DFT results

DFT-PBEsol predicts that the Zr-Pd-Ga compound ZrPd<sub>5</sub>Ga (space group P4/mmm) has a heat of formation of -0.74 eV/atom.
In the lab, unstrained MgSiN2 (Pna21) shows a thermal conductivity of 23 W/(m K) (ceramic, 300 K) and a thermal conductivity of 21.9 W/(m K) (ceramic). DFT (r2SCAN) gives chalcopyrite magnesium silicon nitride (space group I-42d) (+1.5% uniaxial strain along [110]) a min. optical phonon freq. at Γ (imag. as negative) of 294.3 cm^-1, a lattice thermal conductivity at room temperature, averaged over x, y and z of 61.09 W/m-K, a κ<sub>L</sub> perpendicular to c at room temperature of 64.00 W/m-K, a phonon thermal conductivity along the c-axis at room temperature of 55.26 W/m-K and a lattice thermal conductivity (κ<sub>xx</sub> + κ<sub>yy</sub> + κ<sub>zz</sub>)/3 at room temperature with one isotope per element of 64.92 W/m-K.
SevenNet-l3i5 (machine-learned potential) gives the Ca-Au-Sn compound Ca<sub>3</sub>AuSn<sub>2</sub> (space group P4/mmm) a Voigt–Reuss–Hill shear modulus of 13.31 GPa, a Hill Young's modulus E<sub>H</sub> of 36.17 GPa, an elastic tensor component C<sub>11</sub> of 61.18 GPa, an elastic tensor component C<sub>12</sub> of 24.81 GPa, an elastic tensor component C<sub>13</sub> of 39.11 GPa and an elastic tensor component C<sub>33</sub> of 59.50 GPa.
PET-MAD-S 1.6 (machine-learned potential) predicts that Sn5GeC4 (space group Imm2) has a bulk modulus K of 106 GPa.
SCAN+rVV10 gives tungsten platinum sulfide (WPt<sub>3</sub>S<sub>8</sub>) (space group P-3m1) an average volume per atom of 19.0 Å3/atom.
DFT-PBEsol predicts that barium lead sulfide (BaPb<sub>3</sub>S<sub>4</sub>) (space group Cmmm) (-1.6% uniaxial strain along [010]) has an average volume per atom of 26.8 Å3/atom.
PET-OMat-S (machine-learned potential) predicts that the Cu-Ni-Co compound Cu<sub>2</sub>NiCo (space group P4/mmm) has an ω<sub>max</sub>(Γ) of the simulation cell of 281.2 cm^-1.
DFT-PBEsol predicts that the Ta-In compound Ta<sub>3</sub>In (space group P4/mmm) (+2.4% uniaxial strain along [001]) has a (ρλ)_ab of 13.18 10⁻¹⁶ Ω m², a ρ<sub>0λ</sub> along c of 36.22 10⁻¹⁶ Ω m², a strain energy of 4.090 meV per atom and a uniaxial stress σ (positive in tension) of 3.055 GPa.
mBEEF gives the Mo-Co compound MoCo<sub>2</sub> (space group Cmcm) (at 20 GPa) a N(E) within ~0.2 eV of E<sub>F</sub> of 0.898 states/eV per atom.
DFT-PBEsol predicts that Mg3Hf3NiPd5 (space group Cmm2) (at 8 GPa) has a min. optical phonon freq. at Γ (imag. as negative) of 63.36 cm^-1.
DFT (r2SCAN) predicts that the Li-Al compound Li<sub>2</sub>Al (space group Cmmm) has an average volume per atom of 16.4 Å3/atom.
r2SCAN+SOC gives the Ba-Au compound Ba<sub>2</sub>Au (space group P-3m1) a N(E) within ~0.2 eV of E<sub>F</sub> of 0.829 states/eV per atom and an avg. Fermi velocity v<sub>F</sub> of 4.008 10⁵ m/s.
DFT (r2SCAN) predicts that the V-Ag compound VAg<sub>2</sub> (space group Cmcm) (remark: not the ground state; doubtful; without LO-TO splitting) has a top zone-centre optical mode of 219 cm^-1.
mTASK predicts that magnesium cadmium sulfide (Mg<sub>2</sub>Cd<sub>3</sub>S<sub>5</sub>) (space group R3m) (at 0.5 GPa) has a calculated smallest direct gap of 3.630 eV.
r2SCAN+D4 predicts that In<sub>2</sub>C<sub>3</sub>N<sub>6</sub> (space group C2/m) (-1.5% uniaxial strain along [100]) has a calculated smallest direct gap of 2.001 eV.
DFT-PBEsol predicts that the Ti-Mo-Al compound Ti<sub>2</sub>MoAl (space group Ama2) has a heat of formation of -0.25 eV/atom.